| crystal | space group | system | theory | remark | E_vac − E_CBM [eV] | measured |
|---|---|---|---|---|---|---|
| Li4TeO5 | P-1 | (1-13) surface, Li4TeO5 termination above Li4TeO5, from the bulk band edges | HSE06 | - | 2.55 | - |
| Cs2CoO3 | Cmce | (010) surface, Cs termination above O, from the bulk band edges | HSE06 | - | 1.12 | - |
| In2Te3 | Imm2 | (110) surface, ending in Te over In, from the bulk band edges | r2SCAN+rVV10 | - | 4.65 | - |
| SmTiO3Cl | C2/m | (001) surface, Cl termination above Sm, from the bulk band edges | r2SCAN | 4f levels left out | 3.87 | - |
| copper indium sulfide | Pna21 | (010) surface, S termination above CuIn, from the bulk band edges | r2SCAN | - | 4.81 | CuInS2 (chalcopyrite, I-42d): electron affinity = 4.04 eV |
| Ba(NO3)Cl | Pnma | (100) surface, Ba termination above O, from the bulk band edges | r2SCAN | - | 3.97 | - |
| RbTiBr3 | P-1 | (010) surface, RbBr termination above 2 Br, from the bulk band edges | HSE06 | - | 1.57 | - |
| germanium diselenide | Fdd2 | (010) surface, a half layer of Se termination above Ge, from the bulk band edges | r2SCAN+rVV10 | - | 4.73 | - |
| double perovskite LiLa2IrO6 | - | (001) surface, La2O2 termination above 2 O, from the bulk band edges | HSE06 | - | 2.64 | - |
| CdAlAsSe | R3m | (11-20) surface, ending in CdAlAsSe over CdAlAsSe, from the bulk band edges | r2SCAN+rVV10 | - | 4.09 | - |
| Y3VO5(OH)3 | P21/m | (001) surface, ending in 2 O over 3 H, from the bulk band edges | r2SCAN+U | - | 1.84 | - |
| silver lanthanum tungstate | C2/m | (110) surface, O termination above O and LaAgO2, from the bulk band edges | HSE06 | - | 2.82 | - |
| C10H20CaN2O8S2 | P-1 | (011) surface, O termination above 2 H, from the bulk band edges | r2SCAN+rVV10 | - | 1.44 | - |
| Ba2GeP2 | P21/c | (11-1) surface, P termination above Ba, from the bulk band edges | r2SCAN+rVV10 | - | 2.32 | - |
| Cu2CdGeSe3S | Cm | (110) surface, a half layer of Cd termination above Se, from the bulk band edges | r2SCAN | - | 4.52 | - |
| BaCrF5 | P212121 | (110) surface, a half layer of F termination above a half layer of F and F, from the bulk band edges | r2SCAN+U | - | 3.23 | - |
| Li4NpO5 | I4/m | (110) surface, Li termination above O and Li, from the bulk band edges | HSE06 | - | 2.57 | - |
| Sr2Ti6O13 | C2/m | (001) surface, O termination above Ti (out of SrTi) and O, from the bulk band edges | r2SCAN+U | - | 2.37 | - |
| Bi3AsTe3 | P21/m | (101) surface, Bi termination above AsTe3, from the bulk band edges | r2SCAN+rVV10 | - | 4.47 | - |
| LaIrO3 | Pnma | (100) surface, ending in 2 O over La, from the bulk band edges | HSE06 | - | 2.05 | - |
| CoGeS | P21/c | (001) surface, Ge termination above S, from the bulk band edges | HSE06 | - | 4.44 | - |
| K3Ho(PO4)2 | P21/m | (001) surface, O termination above K, from the bulk band edges | r2SCAN | 4f levels left out | -1.35 | - |
| KNd2CuS4 | Cmcm | (001) surface, a half layer of KCuS termination above S, from the bulk band edges | r2SCAN | 4f levels left out | 3.76 | - |
| half-Heusler TiIrSb | - | (111) surface, Ti termination above Ir, from the bulk band edges | HSE06 | - | 2.69 | - |